Computed values

| compound | space group | system | functional | cell volume per atom [A^3/atom] |
|---|---|---|---|---|
| Ca-Ni-Zn compound CaNi$_{2}$Zn$_{2}$ | I4/mmm | - | PET-OMat-S (machine-learned potential) | 16.6 |
| hafnium lead oxide HfPbO$_{4}$ | I4$_{1}$md | - | GGA-PBEsol | 13.3 |
| zirconium germanide ZrGe | Cmcm | (001) biaxial strain, ε = +1.5% | OFR2 | 18.8 |
| SiSn | R3m | - | GGA-PBEsol | 26.9 |
| potassium iridium sulfide KIrS$_{2}$ | R3m | - | GGA-PBEsol | 19.7 |
| magnesium zinc sulfide MgZnS$_{2}$ | P3m1 | - | r²SCAN | 21.1 |
| Li2Ga2SSe3 | C2 | - | SevenNet-0 (machine-learned potential) | 23.3 |
| Tl$_{2}$Ga$_{2}$Se$_{3}$Te | R3m | - | rVV10 | 30.3 |
| lanthanum ruthenium germanide LaRu$_{2}$Ge$_{2}$ | I4/mmm | - | WC | 18.5 |
| platinum silicide PtSi$_{2}$ | Fm$\bar{3}$m | - | GGA-PBEsol | 15.9 |
| KAgGeCl$_{6}$ | F$\bar{4}$3m | - | r²SCAN | 24.2 |
| Ti4Mo | C2/m | - | PET-OMAD-S (machine-learned potential) | 16.1 |
| tantalum vanadium boride TaVB$_{4}$ | Immm | - | PET-OMat-S (machine-learned potential) | 8.6 |
| InB4P5 | R3m | - | SOGGA | 13.5 |
| Ir3Ge | I4/mcm | - | vdW-DF3-opt2 | 14.4 |
| GaBrI2 | P-1 | - | LDA | 34.3 |